Ag4Al in I4/m | r2SCAN | cell parameter a: 6.412 Å | unit-cell parameter c: 4.084 Å | volumetric mass density: 9.067 g/cm^3 | ⟨d_NN⟩: 2.833 Å | shortest interatomic distance: 2.830 Å
In2Ga3As3Sb2 in Cm, Sn_{As} (site 1 of 3), 1 in 9 | HSE06 | theoretical maximum gap around the Fermi energy: 0.258 eV | theoretical HOMO-LUMO energy gap ΔE_HL: 0.000 eV